Computed values

At the r2SCAN+rVV10 level, Cu(111)/BaO$_2$H$_2$(001) (remark: this method failed a lab check: work of separation) shows a work per unit area to separate the interface into two free surfaces of 0.744 J m⁻². According to r2SCAN+rVV10, Pnnm InS(010) on Pnma SnS(100), fit 2 has a work per unit area to separate the interface into two free surfaces of 0.264 J m⁻², a minimum interfacial distance of 3.34 angstrom and an interface dipole barrier of 0.563 eV. At the r2SCAN+rVV10 level, Al(111)/YB$_6$(111), fit 2 shows a work per unit area to separate the interface into two free surfaces of 1.89 J m⁻², a minimum interfacial distance of 2.30 angstrom and a Φ(film) − Φ(substrate) of -0.0633 eV. At the r2SCAN+rVV10 level, RbDyS$_2$(11$\bar{2}$0)/Ca$_2$Ge(001) shows a work per unit area to separate the interface into two free surfaces of 0.779 J m⁻², a minimum interfacial distance of 2.72 angstrom and an interface dipole barrier of -0.507 eV. At the r2SCAN+rVV10 level, Nb$_4$O$_5$(100)/CuAlS$_2$(101) (remark: this method failed a lab check: work of separation) shows a work per unit area to separate the interface into two free surfaces of 1.96 J m⁻². At the r2SCAN+rVV10 level, AlSb(110)/AlNbO$_4$(110) shows a work per unit area to separate the interface into two free surfaces of 0.788 J m⁻², a minimum interfacial distance of 1.85 angstrom and an interface dipole barrier of 0.779 eV. According to r2SCAN+rVV10, Re(0001)/Ho$_2$O$_2$Se(0001) (remark: this method failed a lab check: work of separation) has a work per unit area to separate the interface into two free surfaces of 1.59 J m⁻². At the r2SCAN+rVV10 level, Nb(110) on ZrO2(110) (polar orthorhombic hafnia structure) (remark: this method failed a lab check: a work of adhesion's change between two substrates) shows a reversible work per unit area to separate the interface into two free surfaces of 2.13 J m⁻², an adhesion work (no more than twice the surface energy of the metal) of 2.13 J m⁻² and a Young–Dupré contact angle of 98.2 degrees. At the r2SCAN+rVV10 level, Tm(0001)/Pt$_3$Ge(101) shows a work per unit area to separate the interface into two free surfaces of 4.56 J m⁻², a minimum interfacial distance of 2.64 angstrom and a Φ(film) − Φ(substrate) of -2.08 eV. At the r2SCAN+rVV10 level, Na(110)/Hf$_3$AlN(001) shows a work per unit area to separate the interface into two free surfaces of 1.13 J m⁻², a minimum interfacial distance of 3.08 angstrom and a Φ(film) − Φ(substrate) of -1.07 eV. At the r2SCAN+rVV10 level, Pnma ZrPtGe(001) on Fm-3m Cu(111), fit 2 shows a work per unit area to separate the interface into two free surfaces of 2.99 J m⁻², a minimum interfacial distance of 2.34 angstrom and a Φ(film) − Φ(substrate) of -0.435 eV. According to r2SCAN+rVV10, Zr(0001)/NbAu$_2$(11$\bar{2}$0) has a work per unit area to separate the interface into two free surfaces of 4.35 J m⁻², a minimum interfacial distance of 2.81 angstrom and a Φ(film) − Φ(substrate) of -0.716 eV.